According to DFT-PBE, CdCo2O3 [C2/m] (+1% biaxial strain in the (001) plane) has a volume of 10.8 Å³/atom. According to PET-OMat-S (machine-learned potential), silver aluminum ditelluride [Pm] has a lowest optical phonon at the zone centre (negative if imaginary) of 14.88 cm⁻¹.